Simulation summary

Crystal  Space group  Theory  Elastic Debye temperature [K]
β-yttrium pyrosilicate  -  MACE-MPA-0 (machine-learned potential)  539.4
NbZrCN  P4/mmm, No. 123  rev-vdW-DF2  712.9
B2 FeCo  -  r²SCAN+rVV10  547.0
ordered Sn0.4Ge0.6  Cm, No. 8  GFN1-xTB (tight binding)  239.9